At the r2SCAN+rVV10 level, Ag2PbIrCl8 (space group P2/m) shows an average net Bader charge per Ag atom of 0.67 e, an average net Bader charge per Pb atom of 1.35 e, an average net Bader charge per Ir atom of 1.14 e and an average net Bader charge per Cl atom of -0.48 e. According to r2SCAN+rVV10, YInTeS (space group #160) has an average net Bader charge per Y atom of 1.94 e, an average net Bader charge per In atom of 0.56 e, an average net Bader charge per Te atom of -1.14 e and an average net Bader charge per S atom of -1.36 e.